DFT results

1. C interstitial near the Al2O3/4H-SiC(0001) interface, Al2O3/4H-SiC interface #1 (Si-face, (0001)), 1.1 Å on the amorphous Al2O3 side, neighbours 1 Al + 2 O for q = +2 and 3 Al + 1 O for q = -2: HISS (remark: one site in one model; a metastable level in HSE06; includes a wider rearrangement of the stack; the defect moves or rebonds away from this site; not converged with the cell's size; its depth differs with its charge; the same calculation in HSE06 missed its lab check) transition level above valence band of 4H-SiC (-1/-2) 2.07 eV
2. dehydrated a-SiO2 (strained, exposed Si sites, 1.4 free OH nm⁻²), C atom (in C2H6Al; bonded to 3 H and Al; one of 2 alike) of the adsorbed product of the step O-H* + AlMe3 → O-AlMe2* + CH4, adsorption density 0.69 nm⁻²: PBEsol ΔSCF on r2SCAN+rVV10 geometries (remark: its lab check passed, but had no case like this; one small patch, and a learned potential made the glass; the surface is metastable, as it has a lower form; the product may have lower forms) core-level C 1s binding energy (from the vacuum level of the adsorbate-free surface, calibrated to one measured line) 288.73 eV
3. rock-salt magnesium oxide, H interstitial defect paired with Mg-site Ga (H_i–Ga_Mg), charge 0, atom: Ga with 1 H at 1.46 Å and 3 O at 1.93 Å, part of the defect: PBEsol ΔSCF on r2SCAN geometries (remark: such values missed their lab check, which had only other elements) core-level Ga 2p binding-energy shift (relative to Ga on Mg's site at charge +1) -0.86 eV
4. hydroxylated alpha-phase Al2O3 (0001) with 15.3 × 10¹⁴ bridging OH groups per cm², surface O atom (bonded to H and 2 Al, and to Co of the adsorbate; donating an H bond to O; 0.1 Å above the adsorbate-free surface's top heavy atom; one of 2 alike) beside the adsorbed product of the step O-H* + CoCp2 → O-Co(C5H5)* + CpH, adsorption density 0.73 nm⁻²: HSE06 ΔSCF on r2SCAN+rVV10 geometries (remark: its lab check passed, but had no case like this; the program warned about the relaxation's electronic state; the product may have lower forms) core-level O 1s binding energy (from the vacuum level of the adsorbate-free surface, calibrated to one measured line) 535.56 eV, core-level O 1s binding-energy shift (relative to the substrate's own line) 1.40 eV
5. tungsten disulfide (WS2), recoiling S atom, 2H stacking, CN = 3 (W), N = 150 atoms, T = 0 K, lattice from r2SCAN+rVV10, recoil tilted ~3° from [10-10], 65° from the vector to a bonded atom, impact parameter b = 1.4 Å for the W 3.7 Å downrange: r2SCAN molecular dynamics (remark: may be off, as a trajectory didn't conserve energy well) farthest excursion of the struck atom (after a recoil of 24.8 eV) 6.14 Å
6. S-site-doped 2H-MoS2 (P63/mmc) with an atomic ratio Si/(S + Si) of 2.08% (7.7×10²⁰ cm⁻³), bulk layered host at its undoped r2SCAN+rVV10 lattice constants, regularly spaced neutral dopants, without spin-orbit effects: TASK on r2SCAN+rVV10 geometries (remark: not checked against measurements) shift of the conduction band edge on doping (aligned at the host's cores) 0.004 eV, spectral weight kept by the conduction band edge 94 %, share of the conduction band edge on Si 0.1 %
7. splitting of Zn(C2H5)2* into co-products Zn(C2H5)* and C2H5* on the (110) face of tungsten: r2SCAN+rVV10//rev-vdW-DF2 (remark: this method puts whole depositions too far uphill) reaction energy (each species adsorbed separately) -0.89 eV
8. GaAs (111)B (clean, 2x2 reconstruction), reaction SiH4(g) → SiH3* + H* (dissociative adsorption) at two atoms of one trimer (bare As and bare As), periodic surface cell, 1.66 nm²: RPBE//r2SCAN+rVV10 (remark: not checked against measurements; other bonds change too) reaction energy (from the separated reactants to the product) 1.61 eV
9. AgSbP2S6 (monolayer, CuInP2S6-type), with the ferroelectric distortion removed, cell fully relaxed: DFT (r2SCAN) (remark: not checked against measurements; it has no polar well) energy relative to the polar form -0.02 meV per 10-atom cell
10. Al3Ir [P63/mmc], free-standing 0.85 nm diameter [2-1-10] nanowire, 16 atoms per repeat, as Al12Ir4: DFT (r2SCAN) (remark: partly reconstructed from the ideal cut) density of states at the Fermi level 0.355 states/(eV atom)
11. Si27C18O45H54 model of porous organosilicate glass (SiCOH) with two methyls for every three silicon atoms, reaction Si-O + H2S → Si-SH + H-O of one molecule with one Si-O bond, one bond chosen for a low TS, 1.63 Å long, coordination 3 O + 1 C at the attacked Si and 2 Si at the leaving O, angle at that O 144°: r2SCAN+rVV10 (remark: barely checked against measurements; the glass is a bond-switching model; probably about 0.2 eV too low, to judge by coupled cluster on molecules) transition-state energy (relative to the free gas and the empty glass) 1.45 eV, activation barrier (from the molecule's lowest state beside the bond) 1.70 eV
12. monoclinic zirconia [P21/c, no. 14], Zr-site Ta paired with Zr-site Mg (TaZr–MgZr), charge 0, spin 1/2, about C1 symmetry, nucleus: Mg with 6 O at 2.08 to 2.24 Å, part of the defect, 2.18 Å from the atom with the most spin: hybrid DFT (HSE06) (remark: this charge is never the stable one) net spin on the atom (in its Voronoi cell) -0.003 electrons, net s spin on the atom (in its PAW sphere) -0.001 electrons, net p spin on the atom (in its PAW sphere) -0.001 electrons
13. clean Mo(110) surface, band of the C-H stretch of CH3 bonded to Al and Mo (the higher in wavenumber of 2 such; one mode per cell) at the reacting site after the step AlMe3 → AlMe2* + Me*, supercell cross-section 1.1 nm²: DFT (PBEsol) (remark: the product may have lower forms) mean length of the stretching bonds 1.106 Å
14. zinc-blende InP [F-43m], Be on In's site next to a vacancy of P, charge +2, C3v symmetry, local vibrational mode: the highest of 4 found about its light atoms, 2-fold degenerate: PBEsol at r2SCAN's lattice (remark: the defect has a further local mode, which wasn't calculated; further local modes may be missing) harmonic wavenumber (64-site cell, one k-point) 567 cm-1
15. amorphous In-Ga-Zn oxide (In:Ga:Zn = 2:3:1), O atom (bonded to 1 In, 2 Ga and 1 Zn; to 1 In, 1 Ga and 1 Zn without the defect; 3.33 Å from the defect) at interstitial H (charge +1; as a hydroxyl; nearest metals Ga at 2.6 Å, In at 2.7 Å, In at 2.7 Å, Zn at 3.2 Å and Ga at 3.2 Å): LAK on r2SCAN geometries (remark: such values missed their lab check; a learned potential made the glass; includes a lasting rearrangement of the glass) quadrupole coupling C_Q of ¹⁷O 3.10 MHz
16. reaction [Cd(H3SiO4)(H2O)5]⁺ + H3SiO4⁻ ⇌ [Cd(H3SiO4)2(H2O)4] + H2O in water, ligand, in any protonation state: silicate: ωB97M-V/SMD//B3LYP-D4 with no outer waters (remark: this method missed its lab check; the method's mean absolute error on like measurements is 9.3 log units) log10 of the binding constant at 25 °C 8.1, standard Gibbs energy of reaction at 25 °C -46.0 kJ/mol
17. a Si vacancy near the interface of HfO2 on Si(001), 0.3 Å into the Si from interface 2, the lower (001) face of Si against HfO2, at a site bonded to 2 O + 2 Si, Fermi level at the VBM of Si, against Si: DFT (r2SCAN) (remark: one site in one model; not converged with the cell's size; not checked against measurements) formation energy (charge -3) 5.08 eV
18. reaction Sc(acac)3(g) + 11/2 Si2Cl6(g) + 1/2 H2(g) → ScSi(s) + 10 SiCl2(g) + 9/2 C2H2(g) + 6 CO(g) + 13 HCl(g), acac: acetylacetonate: ωB97M-V with measured sublimation enthalpies and rev-vdW-DF2's formation energy of the solid (remark: this method missed its lab check) reaction enthalpy at 298 K 45.28 eV
19. a-InGaO (In:Ga = 1:1), O atom (bonded to 1 In and 2 Ga at 1.88 to 2.17 Å), defect-free, melt-quenched sample 8: r2SCAN with semicore states (remark: such values missed their lab check; a learned potential made the glass) quadrupole coupling C_Q of ¹⁷O 4.48 MHz
20. gaseous Ru(OOH)F4: ωB97X-D3(BJ) dipole moment 2.04 D
21. ferroelectric orthorhombic hafnium oxide, Hf-site La (LaHf), charge +1, spin 1, about C1 symmetry, nucleus: La with 8 O at 2.28 to 3.03 Å, part of the defect, 4.7 Å from the atom with the most spin: PBEsol on HSE06 geometries (remark: a lower, rearranged state exists; the defect's images may have set the spin's place; the electron may be partly the host's own; the isotropic part lacks core polarization) isotropic ¹³⁹La hyperfine coupling a 39.5 MHz, axial ¹³⁹La hyperfine coupling b (A∥ = a + 2b) 23.6 MHz
22. a-InZnO (In:Zn = 2:1), O atom (bonded to 4 Zn; 2.95 Å from the defect) at interstitial H (charge -1; as H on metal; nearest metals Zn at 1.6 Å, Zn at 1.8 Å, Zn at 2.9 Å, In at 2.9 Å and In at 3.1 Å): DFT (r2SCAN) (remark: such values missed their lab check; a learned potential made the glass; usually not the lowest form at this charge) quadrupole coupling C_Q of ¹⁷O 2.20 MHz, field-gradient asymmetry η 0.84
23. a-InGaZnO (In:Ga:Zn = 4:1:1), O atom (bonded to 2 In and 1 Ga; 2.98 Å from the defect) at an O vacancy holding two H (charge +2; as one H on metal and a hydroxyl; the missing O was bonded to 3 In and 1 Zn; nearest metals In at 2.1 Å, In at 2.3 Å, Zn at 2.3 Å, In at 2.6 Å and Ga at 3.3 Å): LAK on r2SCAN geometries (remark: such values missed their lab check; a learned potential made the glass) quadrupole coupling C_Q of ¹⁷O 5.51 MHz
24. a-InGaZnO (In:Ga:Zn = 1:2:1), hydroxyl's H at interstitial H (charge -1; with two electrons trapped on metals): LAK on r2SCAN geometries (remark: such values missed their lab check, which had only other elements; a learned potential made the glass; some sites may ionize in a larger cell; most sites include a lasting rearrangement of the glass; most sites are probably less stable than at charge +1) size of the quadrupole coupling C_Q of ²H (mean over 33 sites) 0.251 MHz, size of the quadrupole coupling C_Q of ²H (lowest of 33 sites) 0.146 MHz, size of the quadrupole coupling C_Q of ²H (highest of 33 sites) 0.303 MHz, scatter (1σ) of the size of the quadrupole coupling C_Q of ²H (over 33 sites) 0.047 MHz, size of the quadrupole coupling C_Q of ²H (mean over the 4 sites where its O is bonded to 2 Ga) 0.277 MHz, size of the quadrupole coupling C_Q of ²H (mean over the 5 sites where its O is bonded to 1 Ga and 1 Zn) 0.264 MHz